Calculated properties

Within HISS, an O vacancy near the GeO2/Ge(001) interface (model 2) (1.5 Å into the Ge from interface 1, total charge 0, reaction: Ge-Ge + H2O → Ge-OH + H-Ge) (remark: one path at one site in one model; not checked against measurements) is found to have an Ea,fwd of 2.30 eV.